Computed values

gaseous Ni(OH)(iPr-amd)⁻, doublet, anion of: (N,N'-diisopropylacetamidinato)(hydroxo)nickel; ωB97X-D3(BJ); distance between the nickel and oxygen atoms: 1.867 angstrom; length of the shortest bond between central Ni and ligand N: 2.095 angstrom; maximum Ni–N distance (central atom to ligand): 2.111 angstrom; N-Ni-N bond angle: 63 degrees; smallest N–Ni–O bond angle: 147 degrees; θ$_{max}$(N–Ni–O): 150 degrees
the transition state of the gas-phase silylation Ni(dmap)2 + Si2H6 → Ni(SiH3)(dmap) + SiH3OCH(CH2N(CH3)2)(CH3), triplet path; dmap: 1-dimethylamino-2-propoxide; ωB97X-D3(BJ); Ni-O distance (breaking bond): 2.01 angstrom; Mayer bond order of the scissile nickel–oxygen bond: 0.66; Si···Si distance (breaking bond): 2.60 angstrom; Si-Si Mayer bond order (breaking bond): 0.61; forming Ni–Si bond length: 2.43 angstrom; Mayer bond order of the developing nickel–silicon bond: 0.52